thermal ALD of NiAl on Al-terminated NiAl(100) from Ni(EtCp)2, then Al(CH3)2Cl, then H2, doses: 10 Pa for 2 s then 100 Pa for 10 s then 100 Pa for 10 s, with 5 s purges by a mean-field microkinetic model on RPBE//rev-vdW-DF2 (worse than guessing on published processes) (remark: this model missed its lab check; the model has no sink for the precursor's carbon, so any that stays limits growth; the cycles deposit an excess of the co-reactant's metal, with solid C favoured; the co-reactant alone keeps depositing its own metal) -> net Al deposition per ALD cycle at 400 °C 61 atoms/nm², net Ni deposition per ALD cycle at 400 °C 0.00 atoms/nm²
thermal ALD of Ni2Al3 on Al-terminated Ni2Al3(10-11) from NiCl2, then AlCl3, then H2, doses: 10 Pa for 2 s then 100 Pa for 10 s then 100 Pa for 10 s, with 5 s purges by a mean-field microkinetic model on rev-vdW-DF2 (worse than guessing on published processes) (remark: this model missed its lab check; growth may be false or begin too cold, as the functionals may put it too far downhill; growth from the precursor alone may be false; by-products leave only because the model's crowding weakens their binding; unlimited, CVD-like growth from an endless supply of gas, off the film's composition, with solid NiCl2 favoured) -> net Al deposition per ALD cycle at 300 °C 0.00 atoms/nm², net Ni deposition per ALD cycle at 300 °C 1.1 atoms/nm²